First-principles data

Formula & Space group & Theory & Reciprocal of the direction-averaged inverse hole effective mass [mₑ] \\
\hline
HfSiSe4 & I41/amd & PBEsol & 0.831 \\